DFT results

Q: What does r²SCAN+U give for Cr₃O₂₄P₆W (No. 1)?
A: The hole mass (at 17° from the normal to the ab plane) is 7.8 m_e, the hole mass (at 13° from a) is 20 m_e and the hole mass (at 23° from [1−1−1]) is 24 m_e.

Q: What does r²SCAN+U give for F₃FeI (No. 14)?
A: The hole mass (at 5° from c) is 1.4 m_e, the hole mass (along b) is 2.3 m_e and the hole mass (at 5° from the normal to the bc plane) is 8.1 m_e.

Q: What does r²SCAN+rVV10 give for AgBr₆K₄ (No. 128)?
A: The hole mass (in the ab plane) is 12 m_e and the hole mass (along c) is 0.19 m_e.

Q: What does r²SCAN+U give for Li₂O₁₂P₃Ti₂ (No. 60)?
A: The hole mass (along a) is 12 m_e, the hole mass (along c) is 14 m_e and the hole mass (along b) is 49 m_e.

Task: estimate the r²SCAN+U result for GaMoO₆V (No. 102).
Answer: hole mass (in the ab plane) 7.2 m_e and hole mass (along c) 22 m_e

Task: estimate the r²SCAN+rVV10 result for CuC₆H₈O₄·2H₂O (No. 2).
Answer: hole mass (at 20° from the normal to the ab plane) 0.98 m_e, hole mass (at 16° from [110]) 5.9 m_e and hole mass (at 24° from the normal to the bc plane) 12 m_e

Task: estimate the r²SCAN+rVV10 result for C₃H₆AgClN₄ (No. 62).
Answer: hole mass (along a) 1.6 m_e and hole mass (along b) 5.7 m_e

Task: estimate the r²SCAN+rVV10 result for Br₈Pb₃Sr (No. 166).
Answer: hole mass (in the ab plane) 1.2 m_e and hole mass (along c) 1.8 m_e

Q: What does r²SCAN+rVV10 give for Br₄F₂Rb₂Ru (No. 12)?
A: The hole mass (along b) is 1.7 m_e and the hole mass (along c) is 2.0 m_e.

Q: What does r²SCAN+U give for MgMo₂O₁₀P₂ (No. 2)?
A: The hole mass (along [011]) is 0.46 m_e and the hole mass (at 22° from [1−11]) is 37 m_e.

Task: estimate the r2SCAN result for B₂O₁₀Pb₄S (No. 14).
Answer: hole mass (at 5° from c) 1.4 m_e, hole mass (at 5° from the normal to the bc plane) 2.8 m_e and hole mass (along b) 24 m_e

Task: estimate the r2SCAN result for SrZnOS (Pbca).
Answer: hole mass (along b) 0.47 m_e, hole mass (along c) 1.4 m_e and hole mass (along a) 3.2 m_e

Q: What does r²SCAN+rVV10 give for RbYIn2Cl6 (R3)?
A: The hole mass (in the ab plane) is 3.9 m_e and the hole mass (along c) is 2.6 m_e.

Q: What does r²SCAN+rVV10 give for LiPaI6 (C2)?
A: The hole mass (along b) is 0.73 m_e, the hole mass (at 10° from [101]) is 1.0 m_e and the hole mass (at 10° from [10−1]) is 7.8 m_e.

Q: What does r²SCAN+rVV10 give for AuPS₂ (No. 8)?
A: The hole mass (along b) is 0.41 m_e, the hole mass (at 11° from a) is 1.1 m_e and the hole mass (at 11° from the normal to the ab plane) is 7.0 m_e.

Q: What does r²SCAN+U give for Sr2CrF6 (P42/mnm)?
A: The hole mass (in the ab plane) is 42 m_e.